When AgCuZnSiTe4 (I-4) is calculated with r2SCAN+rVV10, the mean atomic volume is 28 Å^3/atom. When Zn2SiTe4 (I-42m) is calculated with r2SCAN meta-GGA, the theoretical minimum direct band gap is 1.93 eV. We ran r2SCAN meta-GGA on KCdAs (P4/nmm) (temperature: 300) and found that its lattice thermal conductivity along the most conductive direction at 300 K (BTE, r2SCAN) is 2.13 W/mK, its isotopically pure average lattice thermal conductivity at 300 K (r2SCAN, BTE) is 1.76 W/mK, its four-phonon scattering fraction for heat-carrying modes at 300 K from the Boltzmann transport equation with r2SCAN is 7.7 %, its MFP below which phonons contribute 50% of κ$_{lat}$ at 300 K (r²SCAN, BTE) is 17.4 nm, its κ$_{ph}$,a (300 K, r2SCAN BTE) is 2.13 W/mK and its lattice contribution to the thermal conductivity along b at 300 K (Boltzmann transport, r2SCAN meta-GGA) is 2.13 W/mK. When CsHf$_2$(AsO$_4$)$_3$ (R$\bar{3}$c) is calculated with HSE06 hybrid DFT, the theoretical minimum direct band gap is 6.48 eV. We ran HSE06 hybrid DFT on BaPbSi$_2$O$_6$ (Cmcm) and found that its theoretical band gap is 5.2 eV. When Mg7PtV8O16 (P-1) is calculated with HSE06 hybrid DFT, the net spin moment is 0.0 μ_B/atom. We ran r2SCAN+U on rutile SnO2 (P42/mnm) (no spin) and found that its formation energy is -2.0 eV atom⁻¹. Measurements on SnO2 (tetragonal, P42/mnm) find a formation enthalpy of -580.7 kJ/mol (298 K). When Co3AlSi5 (C2/c) is calculated with r2SCAN meta-GGA, the elastic shear modulus is 61 GPa and the Young's modulus is 164 GPa.